Simulation summary

- initially clean Mo(110) with 1.2 H atoms added per nm², recoil ejection of Mo from the surface, θ = 0° kick along the outward normal to Mo, 7.981 eV, anchored by 10 Mo-Mo and 1 Mo-H bonds, 1.11 Å below the highest atom, 0.84 nm² cell, 0 K, single trajectory: r2SCAN molecular dynamics largest force drawing Mo back toward the surface 2.82 eV/Å, outward z-displacement of Mo at max. force 0.71 Å, zenith angle of the direction of travel as the ejected Mo clears the surface 7 degrees, in-plane kinetic energy of Mo on leaving the surface 0.01 eV, total kinetic energy of the slab atoms at the moment the Mo comes clear 0.20 eV, maximum atomic displacement in the slab as the Mo atom clears the surface 0.54 Å